Crystal  Case  Method  Remark  E − E(H on surface) [eV]
subsurface interstitial H under the stepped Rh(211) surface  the most weakly bound atom of an adsorbed layer of 9.9 H atoms/nm² (7 per cell), with the others left on the surface, most stable site 2.15 to 4.3 Å deep  BEEF-vdW on rescaled rev-vdW-DF2 geometries  the same calculation in rev-vdW-DF2 missed its lab check on pure metals  0.65